{"compound": "TiMoCu", "space_group": "P4/nmm, #129", "method": "EAM (force field)", "Hill shear modulus [GPa]": 66.98, "E_VRH [GPa]": 173.4, "elastic stiffness c11 [GPa]": 213.3, "elastic stiffness c12 [GPa]": 112.7, "elastic stiffness c13 [GPa]": 107.9, "elastic stiffness c33 [GPa]": 185.4}
{"compound": "Sc4SbAs3O12", "space_group": "R3m, #160", "method": "MACE-MPA-0+D3(BJ) (machine-learned potential)", "Hill shear modulus [GPa]": 35.64, "E_VRH [GPa]": 93.79, "elastic stiffness c11 [GPa]": 182.5, "elastic stiffness c12 [GPa]": 94.15, "elastic stiffness c13 [GPa]": 46.56, "elastic stiffness c33 [GPa]": 92.44}
{"compound": "Cd4HgS4Se", "space_group": "R3m", "method": "Stillinger-Weber (force field)", "Hill shear modulus [GPa]": 35.45, "E_VRH [GPa]": 89.06, "elastic stiffness c11 [GPa]": 111.2, "elastic stiffness c12 [GPa]": 37.14, "elastic stiffness c13 [GPa]": 33.97, "elastic stiffness c33 [GPa]": 115.1}
{"compound": "Ba2MgSn2", "space_group": "C2/m", "method": "PET-OMat-S (machine-learned potential)", "Hill shear modulus [GPa]": 19.02, "E_VRH [GPa]": 46.70, "largest normal-mode wavenumber at the simulation cell's Brillouin-zone center [cm⁻¹]": 209.5, "Voigt-Reuss-Hill Poisson ratio ν_VRH": 0.228, "longitudinal sound velocity vl (polycrystalline) [km/s]": 3.300, "speed of sound (shear waves, polycrystal) [km/s]": 1.959}
{"compound": "Pd3Ag8", "space_group": "C2/m, #12", "method": "EAM (force field)", "Hill shear modulus [GPa]": 36.34, "E_VRH [GPa]": 98.53, "Voigt-Reuss-Hill Poisson ratio ν_VRH": 0.355, "longitudinal sound velocity vl (polycrystalline) [km/s]": 3.844, "speed of sound (shear waves, polycrystal) [km/s]": 1.821, "elastic Debye temperature θD [K]": 240.7}
{"compound": "SmNi4Sn2", "space_group": "I4/mcm, #140", "method": "MACE-MPA-0 (machine-learned potential)", "Hill shear modulus [GPa]": 29.59, "E_VRH [GPa]": 81.79, "elastic stiffness c11 [GPa]": 158.8, "elastic stiffness c12 [GPa]": 91.02, "elastic stiffness c13 [GPa]": 85.09, "elastic stiffness c33 [GPa]": 206.4}
{"compound": "Ag8Zn2Ga", "space_group": "C2/m, #12", "method": "PET-OMat-S (machine-learned potential)", "Hill shear modulus [GPa]": 20.31, "E_VRH [GPa]": 56.38, "Voigt-Reuss-Hill Poisson ratio ν_VRH": 0.388, "longitudinal sound velocity vl (polycrystalline) [km/s]": 3.441, "speed of sound (shear waves, polycrystal) [km/s]": 1.474, "elastic Debye temperature θD [K]": 192.2}
{"compound": "AcLaTl2Te2Se2", "space_group": "P2/m, #10", "method": "SevenNet-l3i5 (machine-learned potential)", "Hill shear modulus [GPa]": 12.33, "E_VRH [GPa]": 31.99, "largest normal-mode wavenumber at the simulation cell's Brillouin-zone center [cm⁻¹]": 116.5, "ΔE_mix vs. P2/m AcLaTl2Se4 and P2/m AcLaTl2Te4 [meV per atom]": 19.74, "Voigt-Reuss-Hill Poisson ratio ν_VRH": 0.298, "longitudinal sound velocity vl (polycrystalline) [km/s]": 2.557}
{"compound": "Ti2ZrNi4Si4", "space_group": "Immm, #71", "method": "HSE06", "Hill shear modulus [GPa]": 118.2, "E_VRH [GPa]": 293.5, "largest normal-mode wavenumber at the simulation cell's Brillouin-zone center [cm⁻¹]": 461.0, "Voigt-Reuss-Hill Poisson ratio ν_VRH": 0.241, "longitudinal sound velocity vl (polycrystalline) [km/s]": 7.502, "speed of sound (shear waves, polycrystal) [km/s]": 4.381}
{"compound": "Be3ZnTe3S", "space_group": "R3m, #160", "method": "PET-MAD-S 1.6 (machine-learned potential)", "Hill shear modulus [GPa]": 39.12, "E_VRH [GPa]": 96.45, "ΔE_mix vs. P-43m Be3ZnTe4 and P-43m Be3ZnS4 [meV per atom]": 62.89, "Voigt-Reuss-Hill Poisson ratio ν_VRH": 0.233, "longitudinal sound velocity vl (polycrystalline) [km/s]": 4.819, "speed of sound (shear waves, polycrystal) [km/s]": 2.843}
{"compound": "HgVO3", "space_group": "P-1, #2", "method": "r2SCAN+D3(BJ)", "Hill shear modulus [GPa]": 22.03, "E_VRH [GPa]": 57.88, "Voigt-Reuss-Hill Poisson ratio ν_VRH": 0.314}
{"compound": "SrMg2Cu2Sn2", "space_group": "R-3m, #166", "method": "PET-MAD-S 1.6 (machine-learned potential)", "Hill shear modulus [GPa]": 33.66, "E_VRH [GPa]": 82.70, "elastic stiffness c11 [GPa]": 119.2, "elastic stiffness c12 [GPa]": 25.49, "elastic stiffness c13 [GPa]": 21.40, "elastic stiffness c33 [GPa]": 87.35}
{"compound": "C14 Mg2Lu", "method": "PET-OMAD-S (machine-learned potential)", "Hill shear modulus [GPa]": 23.94, "E_VRH [GPa]": 61.33, "elastic stiffness c11 [GPa]": 84.24, "elastic stiffness c12 [GPa]": 31.16, "elastic stiffness c13 [GPa]": 27.69, "elastic stiffness c33 [GPa]": 78.73}
{"compound": "Cs2MgSi", "space_group": "Cmcm, #63", "method": "BEEF-vdW", "Hill shear modulus [GPa]": 4.41, "E_VRH [GPa]": 11.62, "Voigt-Reuss-Hill Poisson ratio ν_VRH": 0.318, "longitudinal sound velocity vl (polycrystalline) [km/s]": 2.349, "speed of sound (shear waves, polycrystal) [km/s]": 1.214, "elastic Debye temperature θD [K]": 114.5}
{"compound": "Pd4Co3NiGe4", "space_group": "I-42m, #121", "method": "SevenNet-l3i5 (machine-learned potential)", "Hill shear modulus [GPa]": 33.11, "E_VRH [GPa]": 93.13, "largest normal-mode wavenumber at the simulation cell's Brillouin-zone center [cm⁻¹]": 282.8, "ΔE_mix vs. P4/nmm PdNiGe and P4/nmm PdCoGe [meV per atom]": -8.777, "Voigt-Reuss-Hill Poisson ratio ν_VRH": 0.406, "longitudinal sound velocity vl (polycrystalline) [km/s]": 4.723}
{"compound": "NiCu4Al2", "space_group": "Cm", "method": "EAM (force field)", "Hill shear modulus [GPa]": 19.12, "E_VRH [GPa]": 53.10, "Voigt-Reuss-Hill Poisson ratio ν_VRH": 0.389, "longitudinal sound velocity vl (polycrystalline) [km/s]": 4.003, "speed of sound (shear waves, polycrystal) [km/s]": 1.707, "elastic Debye temperature θD [K]": 242.7}
{"compound": "Fe2Ni5", "space_group": "R-3m, #166", "method": "MACE-MPA-0 (machine-learned potential)", "Hill shear modulus [GPa]": 80.74, "E_VRH [GPa]": 211.8, "elastic stiffness c11 [GPa]": 314.1, "elastic stiffness c12 [GPa]": 127.2, "elastic stiffness c13 [GPa]": 107.7, "elastic stiffness c33 [GPa]": 376.4}
{"compound": "Fe5Ag2Pt2Ni", "space_group": "Pmm2, #25", "method": "EAM (force field)", "Hill shear modulus [GPa]": 45.36, "E_VRH [GPa]": 123.4, "largest normal-mode wavenumber at the simulation cell's Brillouin-zone center [cm⁻¹]": 245.3, "Voigt-Reuss-Hill Poisson ratio ν_VRH": 0.360, "longitudinal sound velocity vl (polycrystalline) [km/s]": 4.180, "speed of sound (shear waves, polycrystal) [km/s]": 1.953}
{"compound": "NiIn6Bi2", "space_group": "P-62m, #189", "method": "PET-OMat-S (machine-learned potential)", "Hill shear modulus [GPa]": 12.62, "E_VRH [GPa]": 34.74, "elastic stiffness c11 [GPa]": 66.46, "elastic stiffness c12 [GPa]": 50.66, "elastic stiffness c13 [GPa]": 30.23, "elastic stiffness c33 [GPa]": 69.77}
{"compound": "MgCd3S2Te2", "space_group": "Cm, #8", "method": "PET-OMat-S (machine-learned potential)", "Hill shear modulus [GPa]": 15.35, "E_VRH [GPa]": 41.10, "Voigt-Reuss-Hill Poisson ratio ν_VRH": 0.338, "longitudinal sound velocity vl (polycrystalline) [km/s]": 3.655, "speed of sound (shear waves, polycrystal) [km/s]": 1.806, "elastic Debye temperature θD [K]": 194.2}
{"compound": "Au2Ag3", "space_group": "Immm", "method": "MACE-MPA-0 (machine-learned potential)", "Hill shear modulus [GPa]": 26.50, "E_VRH [GPa]": 72.93, "Voigt-Reuss-Hill Poisson ratio ν_VRH": 0.376, "longitudinal sound velocity vl (polycrystalline) [km/s]": 3.174, "speed of sound (shear waves, polycrystal) [km/s]": 1.414, "elastic Debye temperature θD [K]": 181.3}
{"compound": "RuCo2AlC", "space_group": "P4/mmm, #123", "method": "r2SCAN", "remark": "doubtful", "Hill shear modulus [GPa]": 127.7, "E_VRH [GPa]": 323.4, "elastic stiffness c11 [GPa]": 380.9, "elastic stiffness c12 [GPa]": 161.7, "elastic stiffness c13 [GPa]": 115.6, "elastic stiffness c33 [GPa]": 535.3}
{"compound": "Ta6WMo5", "space_group": "Immm, #71", "method": "PET-OMAD-S (machine-learned potential)", "Hill shear modulus [GPa]": 54.10, "E_VRH [GPa]": 149.9, "Voigt-Reuss-Hill Poisson ratio ν_VRH": 0.385, "longitudinal sound velocity vl (polycrystalline) [km/s]": 4.426, "speed of sound (shear waves, polycrystal) [km/s]": 1.911, "elastic Debye temperature θD [K]": 253.3}
{"compound": "CoPdNi", "space_group": "C2/m, #12", "method": "EAM (force field)", "Hill shear modulus [GPa]": 49.36, "E_VRH [GPa]": 134.5, "Voigt-Reuss-Hill Poisson ratio ν_VRH": 0.363, "longitudinal sound velocity vl (polycrystalline) [km/s]": 4.809, "speed of sound (shear waves, polycrystal) [km/s]": 2.232, "elastic Debye temperature θD [K]": 322.3}